{"formula": "KB₅O₇(OH)₂·H₂O", "sg": "#14", "case": "(001) facet, top layer H, then O (out of B₂O), O₂H (out of O₃H), a half layer of O, O (out of O₃H), B, B (out of BO), 2 B and O", "xc": "r²SCAN+rVV10", "specific surface energy [J m⁻²]": 0.44}
{"formula": "LaZnPO", "sg": "P4/nmm", "case": "(101) surface, ending in La over ZnO", "xc": "r2SCAN meta-GGA", "specific surface energy [J m⁻²]": 0.89}
{"formula": "thulium(III) nitrate", "sg": "#14", "case": "(201) facet, top layer 2 O (out of 5 O), then O (out of TmNO₂), NO (out of N₂O), N (out of N₂O), Tm (out of TmNO₂), 2 O (out of 5 O), O, 3 O (out of 5 O), NO₂ (out of TmNO₂), NO (out of N₂O), N (out of N₂O), TmNO (out of TmNO₂), 3 O (out of 5 O) and O", "xc": "r²SCAN+rVV10", "specific surface energy [J m⁻²]": 0.27}
{"formula": "alpha-strontium metasilicate", "sg": "#15", "case": "(111̄) facet, top layer a half layer of O, then SiO, a half layer of O and Sr", "xc": "r2SCAN meta-GGA", "specific surface energy [J m⁻²]": 0.82}